PtFeNi6 (Fm-3m, no. 225), (001) in-plane biaxial strain of -0.75% by EAM (force field) → mean atomic volume 11.0 Å³ per atom